compound, space group, system, method, remark, result, experiment
SrMgSi, Pnma, -, LAK, -, E_f -0.39 eV per atom, -
NbWB2, Amm2, -, r2SCAN, -, crystal density 11.44 g cm⁻³; E_compound − E_competing phases -11 meV per atom; cohesive energy (E_coh) 7.31 eV per atom; electronic DOS g(EF) 0.36 per eV per atom, -
Ta9O21(PO4), I-4, -, r2SCAN, -, E_f -3.04 eV per atom, -
LiSbSe2, R-3m, -, r2SCAN, -, crystal density 5.12 g cm⁻³; E_compound − E_competing phases 19 meV per atom; cohesive energy (E_coh) 2.99 eV per atom, -
O3-NaScO2, R-3m, -, revTPSS, -, crystal density 3.51 g cm⁻³, -
Sr6HfO8, Fm-3m, -, r2SCAN+rVV10, -, V/N 17.1 Å3/atom, -
Mg3P2, P-3m1, -, r2SCAN, -, crystal density 2.30 g cm⁻³; E_compound − E_competing phases 38 meV per atom; cohesive energy (E_coh) 3.17 eV per atom, "Mg3P2 (cubic, anti-Mn2O3 type, Ia-3): density = 2.06 g/cm³"
InIrO4, P21/c, "double counting: following, kelvin: 600", r2SCAN+DMFT at 600 K, -, "minimum of the magnetic-ion character at the VBM and at the CBM (DMFT, 0 if gapless or if the gap is set by a wide band) 0.00 %", -
Fe2Co3Si, Cmmm, -, r2SCAN, -, E_f -0.31 eV per atom, -
Li2Cr4Si4O13, P-1, -, the RPA on the spins' coupling (on r2SCAN+U's orbitals), -, energy of antiparallel relative to parallel spins in the random phase approximation -23 meV per magnetic atom, -
RbInTe2, I4/mcm, -, AFQMC on the volume (with the RPA's size correction), -, AFQMC bulk modulus 18 GPa; V0 (AFQMC) 35.71 Å3/atom; volume correction ΔV/V from AFQMC -4.5 %, -
Li2Pd, P6/mmm, (20-21) surface, r2SCAN, -, work function 3.13 eV, -
SrLaMnSbO6, P21, -, r2SCAN, -, V/N 13.2 Å3/atom, -
Th2Zn17-type Sm2Fe15Al2, R-3m, (11-20) surface, r2SCAN, -, γ_surf 1.87 J m⁻², -
Cu2BeI4, I-42m, -, r2SCAN+rVV10, -, bulk modulus K 30 GPa, -
TbMnGe, Pnma, -, r2SCAN, 4f moments left out, total magnetic moment per atom 0.00 μB/atom, -